{"compound": "Na2AlGaS4", "space_group": "I-4", "method": "PET-OMat-S (machine-learned potential)", "elastic constant C44 [GPa]": 23.60, "Poisson's ratio (Hill average)": 0.335, "longitudinal speed of sound in a polycrystal [km/s]": 4.728, "transverse speed of sound in a polycrystal [km/s]": 2.353, "elastic Debye temperature [K]": 274.8}
{"compound": "CuAu-ordered CuGaS2", "space_group": "#115", "method": "WC", "electron effective mass [m_e]": 0.11, "lab value": "CuGaS2 (I-42d): electron mass = 0.13 m_e (phase-shift-difference)"}
{"compound": "cubic MgYPdAu", "space_group": "#216", "method": "LDA", "calculated band gap [eV]": 0.00}
{"compound": "triclinic VCr3SeS5", "space_group": "#1", "method": "MACE-MPA-0 (machine-learned potential)", "remark": "not the ground state", "volume [Å³/atom]": 18.2}